{"compound": "intermetallic Ta2Pd4Hg3", "space_group": "C2/m", "method": "PBEsol", "length of lattice vector a [angstrom]": 8.891, "unit-cell edge length b [angstrom]": 3.996, "unit cell dimension c [angstrom]": 8.857, "mass density [g/cm^3]": 15.32, "mean NN distance [angstrom]": 2.783, "β (conventional cell) [deg]": 106.9}
{"compound": "rhombohedral antimony(III) iodide", "system": "tellurium on the iodine site, 1 in 24", "method": "r²SCAN+D3(BJ)", "length of lattice vector a [angstrom]": 7.438, "unit cell dimension c [angstrom]": 20.70, "average distance from the dopant site to its 2 nearest neighbors [angstrom]": 2.960, "volume change per atom [%]": -0.823}
{"compound": "CaLaO4", "space_group": "Cm", "method": "PBEsol", "length of lattice vector a [angstrom]": 6.804, "unit-cell edge length b [angstrom]": 3.990, "unit cell dimension c [angstrom]": 6.492, "mass density [g/cm^3]": 4.615, "mean NN distance [angstrom]": 2.000, "β (conventional cell) [deg]": 97.22}
{"compound": "PtNiSi2 (platinum nickel silicide)", "space_group": "P21/m", "method": "r²SCAN", "length of lattice vector a [angstrom]": 5.307, "unit-cell edge length b [angstrom]": 3.488, "unit cell dimension c [angstrom]": 5.846, "mass density [g/cm^3]": 9.512, "mean NN distance [angstrom]": 2.329, "β (conventional cell) [deg]": 90.32}
{"compound": "CsMg3CdAs3 (cesium magnesium cadmium arsenide)", "space_group": "Pmm2", "method": "r²SCAN", "length of lattice vector a [angstrom]": 4.472, "unit-cell edge length b [angstrom]": 4.495, "unit cell dimension c [angstrom]": 10.85}
{"compound": "intermetallic MnFePtNi", "space_group": "Imm2", "method": "PBEsol", "length of lattice vector a [angstrom]": 3.614, "unit-cell edge length b [angstrom]": 3.664, "unit cell dimension c [angstrom]": 7.294}
{"compound": "Ba2NiGe (barium nickel germanide)", "space_group": "R3m", "method": "r²SCAN", "length of lattice vector a [angstrom]": 4.333, "unit cell dimension c [angstrom]": 26.88}
{"compound": "ditin trioxide", "system": "phosphorus on the tin site (6-fold site) in a sheet, 1 in 12", "method": "r²SCAN", "length of lattice vector a [angstrom]": 3.128, "unit-cell edge length b [angstrom]": 14.67, "vertical distance between the top and bottom atoms [angstrom]": 5.121, "average distance from the dopant site to its 6 nearest neighbors [angstrom]": 1.762, "ΔA_atom/A_atom [%]": -4.639}
{"compound": "WRuIr2O8 (tungsten ruthenium iridium oxide)", "space_group": "Cmm2", "method": "r²SCAN", "length of lattice vector a [angstrom]": 6.452, "unit-cell edge length b [angstrom]": 6.559, "unit cell dimension c [angstrom]": 6.203}
{"compound": "La5SiTe4", "space_group": "I4/m", "system": "yttrium on the lanthanum site (next to 2 Si and 4 Te), 1 in 20", "method": "r²SCAN", "length of lattice vector a [angstrom]": 10.20, "unit cell dimension c [angstrom]": 6.432, "average distance from the dopant site to its 6 nearest neighbors [angstrom]": 3.145, "volume change per atom [%]": -0.712}
{"compound": "intermetallic Ti3Nb2Ru6Al", "space_group": "Pmm2", "method": "r²SCAN", "length of lattice vector a [angstrom]": 3.103, "unit-cell edge length b [angstrom]": 6.151, "unit cell dimension c [angstrom]": 9.241}
{"compound": "anatase titanium(IV) oxide", "space_group": "I41/amd", "system": "silver on the titanium site, 1 in 10", "method": "r²SCAN", "length of lattice vector a [angstrom]": 3.819, "unit cell dimension c [angstrom]": 9.570, "average distance from the dopant site to its 6 nearest neighbors [angstrom]": 2.043, "volume change per atom [%]": 2.017}
{"compound": "Cs2TiF4Cl2", "space_group": "C2/m", "system": "bromine on the chlorine site, 1 in 8", "method": "PBEsol", "remark": "doubtful: the cells may differ in a second way, such as a distortion that only some of them made, so their differences needn't come from the stated change", "length of lattice vector a [angstrom]": 11.27, "unit-cell edge length b [angstrom]": 6.829, "unit cell dimension c [angstrom]": 7.357, "volume change per atom [%]": 7.604}
{"compound": "AgHg2GaTe4 (silver mercury gallium telluride)", "space_group": "I-42m", "system": "thallium on the mercury site, 1 in 8", "method": "r²SCAN", "length of lattice vector a [angstrom]": 6.490, "unit cell dimension c [angstrom]": 12.74, "average distance from the dopant site to its 4 nearest neighbors [angstrom]": 3.016, "volume change per atom [%]": 1.530}
{"compound": "NaYCo4O8 (sodium yttrium cobalt oxide)", "space_group": "F-43m", "system": "manganese on the cobalt site, 1 in 8", "method": "PBEsol", "length of lattice vector a [angstrom]": 8.355, "average distance from the dopant site to its 6 nearest neighbors [angstrom]": 1.933, "volume change per atom [%]": 0.841}
{"compound": "intermetallic BaRhIrSn2", "space_group": "P4/nmm", "system": "silver on the rhodium site, 25% Ag", "method": "r²SCAN", "length of lattice vector a [angstrom]": 4.714, "unit cell dimension c [angstrom]": 10.68, "average distance from the dopant site to its 4 nearest neighbors [angstrom]": 2.780, "volume change per atom [%]": 1.738}
{"compound": "InBPAs", "space_group": "Pmm2", "method": "r²SCAN", "length of lattice vector a [angstrom]": 3.627, "unit-cell edge length b [angstrom]": 3.705, "unit cell dimension c [angstrom]": 5.669}
{"compound": "CdZn6S7", "space_group": "C2", "method": "r²SCAN", "length of lattice vector a [angstrom]": 12.19, "unit-cell edge length b [angstrom]": 5.460, "unit cell dimension c [angstrom]": 8.632}
{"compound": "Zr3SSe4Te", "space_group": "P3m1", "method": "r²SCAN+D3(BJ)", "length of lattice vector a [angstrom]": 3.795, "unit cell dimension c [angstrom]": 18.70}
{"compound": "CuInSe2", "space_group": "C2", "measured": "CuInSe2 (I-42d): density = 5.75 g/cm³", "method": "rVV10", "length of lattice vector a [angstrom]": 5.944, "unit-cell edge length b [angstrom]": 5.930, "unit cell dimension c [angstrom]": 5.500, "mass density [g/cm^3]": 5.761, "mean NN distance [angstrom]": 2.659, "In–neighbour distance averaged over the 8 closest atoms [angstrom]": 2.816}
{"compound": "HfTiSb (hafnium titanium antimonide)", "space_group": "P4/nmm", "system": "indium on the antimony site, 1 in 8", "method": "r²SCAN", "length of lattice vector a [angstrom]": 3.920, "unit cell dimension c [angstrom]": 7.857, "average distance from the dopant site to its 9 nearest neighbors [angstrom]": 2.868, "volume change per atom [%]": 0.284}
{"compound": "Mo4S4Se3Te", "space_group": "P1", "system": "phosphorus on the sulfur site (site 1 of 4), 1 in 8", "method": "r²SCAN+D3(BJ)", "length of lattice vector a [angstrom]": 3.279, "unit-cell edge length b [angstrom]": 5.675, "unit cell dimension c [angstrom]": 13.07, "average distance from the dopant site to its 3 nearest neighbors [angstrom]": 2.410, "volume change per atom [%]": -1.687}
{"compound": "AgIn3Sn2S8 (silver indium tin sulfide)", "space_group": "R3m", "system": "bismuth on the tin site (6-fold site), 1 in 4", "method": "r²SCAN", "length of lattice vector a [angstrom]": 7.765, "unit cell dimension c [angstrom]": 19.56, "average distance from the dopant site to its 6 nearest neighbors [angstrom]": 2.861, "volume change per atom [%]": 1.938}
{"compound": "CoSeS", "space_group": "P213", "system": "phosphorus on the sulfur site, 1 in 8", "method": "r²SCAN", "length of lattice vector a [angstrom]": 5.624, "average distance from the dopant site to its 4 nearest neighbors [angstrom]": 2.288, "volume change per atom [%]": -0.335}